{"compound": "ZrNi15Sb4", "space_group": "P4/mmm", "system": "(115) surface", "method": "r2SCAN meta-GGA", "adsorption energy of H2O by r2SCAN [eV]": -0.98, "adsorption energy of NH3 by r2SCAN [eV]": -1.20, "adsorption energy of H2O less that of NH3 by r2SCAN [eV]": 0.225}
{"compound": "orthorhombic ZrTi₂O", "space_group": "Cmmm", "method": "r²SCAN+rVV10", "shear modulus [GPa]": 100, "Young's modulus [GPa]": 247}
{"compound": "hexagonal LaCuIn", "space_group": "P6̄2m", "method": "r2SCAN meta-GGA", "net magnetic moment [μB/atom]": 0.00}
{"compound": "Ba2Bi", "space_group": "I4/mmm", "method": "r2SCAN meta-GGA", "volume [Å³/atom]": 45.5}